Simulation summary

NiGe (101)/rhombohedral InSe (0001) stack by r²SCAN+rVV10 with HSE06 band edges (remark: this method failed a lab check: a barrier's change between two metals on one substrate) → electron barrier 0.205 eV, hole barrier 0.919 eV
AlP (110)/SnS (100) stack by r²SCAN+rVV10 → work of separation 0.611 J/m², shortest distance across 2.27 Å, interface dipole 1.18 eV
TaNi2 (001)/Te (10-10) stack by r²SCAN+rVV10 with HSE06 band edges (remark: this method failed a lab check: a barrier's change between two metals on one substrate) → electron barrier 0.324 eV, hole barrier 0.0875 eV
Sr3BiN (100)/InGaN2 (010) [wurtzite (10-10)] stack by r²SCAN+rVV10 → work of separation 1.75 J/m², shortest distance across 2.24 Å, interface dipole -2.23 eV